DFT results

With DFT (r2SCAN), we obtain for neutral Ti on the Si site in orthorhombic TiPtSi [Pnma] (24 atoms per supercell) a calculated gap between filled and empty levels of 0.000 eV.
In experiments on undoped CdSe (α, P63mc), the band gap is 1.74 eV (298 K). Calculations on a S dopant on a Se site (site 1 of 2) in orthorhombic CdSe [Pmmn] (1/12 substitution) with r2SCANh yield a calculated widest gap near the Fermi level of 1.684 eV and a calculated gap between filled and empty levels of 1.684 eV.
With DFT (PBEsol), we obtain for a Br dopant on a Te site (site 5 of 5) in monoclinic ordered Mg₀.₂Hg₀.₈Te [Cm] (1/15 substitution) (remark: doubtful) a substitution energy of -0.46 eV.
With BEEF-vdW, we obtain for the (100) surface of LaCoNiP2 [I-4m2] (3.8 Å film) a work function of 4.67 eV.
Calculations on a neutral O vacancy defect (site 2 of 2) in rhombohedral CuNi₂GeO₆ [R3] (40-atom cell, chemical potentials of the pure elements) with DFT (r2SCAN) (remark: doubtful) yield a formation energy of 1.90 eV.
Calculations on a (11-20)-oriented rhombohedral Na₂Li₂SrP₂ surface [R-3m] (film 4.4 angstroms in thickness) with hybrid DFT (HSE06) yield an electron affinity of 2.05 eV.
Calculations on a (010)-oriented monoclinic Sr₂ScBiO₆ surface [P2₁/c] (film 8.7 angstroms in thickness) with DFT (PBEsol) yield a calculated smallest direct gap of 1.077 eV.
Calculations on a (010)-oriented monoclinic ordered Mg₀.₅Cd₀.₅S surface [Cm] (film 8.1 angstroms in thickness) with hybrid DFT (HSE06) yield an electron affinity of 3.44 eV.
Calculations on a neutral V vacancy in Ca2VIr3 [P63/mmc] (36-atom cell) with hybrid DFT (HSE06) yield a density of states within about 0.4 eV of the Fermi level of 0.483 states/eV per atom.
With r2SCAN+D3(BJ), we obtain for a Pt dopant on a Ta site (site 1 of 2) in 6R-TaSe₂ (1/8 substitution) a substitution energy of 2.11 eV.
With PET-OMat-S (machine-learned potential), we obtain for a (11-20)-oriented corundum-type V₂O₃ surface (film 9.5 angstroms in thickness) a surface energy of 1.40 J/m².
Calculations on hexagonal Ti₂AlN [P6₃/mmc] with PET-OMat-S (machine-learned potential) yield a volume of 13.3 Å³ per atom.
Calculations on rhombohedral Mg₄Au₂In [R-3m] with DFT (PBEsol) yield a density of states within about 0.4 eV of the Fermi level of 0.326 states/eV per atom.
With DFT (r2SCAN), we obtain for Cu substituting for Zn (site 1 of 2) in CdZn2Se3 [P3m1] (1 in 8) a substitution energy of 1.75 eV.
Calculations on a (101)-oriented tetragonal Cs₂SeF₄Cl₂ surface [I4/m] (film 5.8 angstroms in thickness) with DFT-LDA yield an ionization energy of 6.38 eV.
Calculations on a neutral H vacancy (site 1 of 2) in CaP2O4H4 [C2/c] (66-atom cell) with HSE06+D3(BJ) yield a calculated gap between filled and empty levels of 2.963 eV, a net spin moment of the cell of 1 μB and a largest spin moment on one atom of 0.124 μB.
With PET-MAD-S 1.6+D3(BJ) (machine-learned potential), we obtain for Sr2CaI6 [C2/m] a lowest optical phonon at the zone centre (negative if imaginary) of 15.03 cm⁻¹.
With hybrid DFT (HSE06), we obtain for a Ca dopant on an Y site (site 1 of 2) in triclinic LaY₂Sc₃O₉ [P1] (1/4 substitution) (remark: doubtful: it includes the strain energy of another functional's geometry) a substitution energy of 4.09 eV.
Calculations on orthorhombic CsRbAuP [Ama2] with DFT (r2SCAN) yield an elastic Debye temperature of 113.7 K.
Calculations on a Co dopant on a Pt site in rhombohedral Pt₂Ni₃ [R-3m] (1/14 substitution) with DFT (PBEsol) yield a substitution energy of -0.03 eV.
With hybrid DFT (HSE06), we obtain for a Ge dopant on a N site (6-fold site) in trigonal ZnHfN₂ [P3m1] (1/18 substitution) (remark: doubtful) a calculated gap between filled and empty levels of 0.904 eV.
Calculations on a (100)-oriented orthorhombic ordered Cd₀.₂Zn₀.₈Se₀.₈Te₀.₂ surface [Imm2] (film 8.2 angstroms in thickness) with HSEsol yield a calculated band gap of 2.36 eV.
With DFT (r2SCAN), we obtain for LaY5As6 [C2/m] a density of states within about 0.4 eV of the Fermi level of 0.085 states/eV per atom.
Calculations on Se substituting for S in ZrPS [C2/m] (1 in 10) with hybrid DFT (HSE06) (remark: doubtful: it includes the strain energy of another functional's geometry) yield a substitution energy of 0.50 eV.
With r2SCAN+D3(BJ)-ATM, we obtain for orthorhombic RhCu₂Al₄ [Cmmm] a density of states within about 0.4 eV of the Fermi level of 0.220 states/eV per atom.
Calculations on a (001)-oriented tetragonal Ta₂MoO₆ surface [P4₂/mnm] (film 4.3 angstroms in thickness) with DFT (r2SCAN) yield a work function of 3.34 eV.
With DFT-LDA, we obtain for a (010)-oriented monoclinic Ag₆ZnGa₅ surface [C2/m] (film 13.1 angstroms in thickness) a work function of 4.58 eV.
Calculations on a neutral Mo-on-Ta antisite (site 2 of 4) in Ta7Mo [P2/m] (32-atom cell, Ta-rich) with rev-vdW-DF2 (remark: doubtful: it includes the strain energy of another functional's geometry) yield a formation energy of -0.04 eV.
Calculations on a (001)-oriented trirutile WV₂O₆ surface (film 8.6 angstroms in thickness) with PBEsol+DMFT yield a largest lasting moment of a d shell in the paramagnet of 1.869 μB and a largest instantaneous moment of a d shell of 2.151 μB.
Calculations on a nanosheet of monoclinic ordered Hf₀.₇₅Ti₀.₂₅S₀.₅Se₁.₅ [C2] (1 ML) with rev-vdW-DF2 yield a formation energy of -1.29 eV per atom.
Calculations on a (11-20)-oriented rhombohedral Pb₂CdSnTe₄ surface [R3m] (film 4.5 angstroms in thickness) with DFT (PBEsol) yield an electron affinity of 3.87 eV.
With r2SCAN+D3(BJ), we obtain for a sheet of AlPSe3 [R3] (2 layers) an electron effective mass of 0.24 electron masses.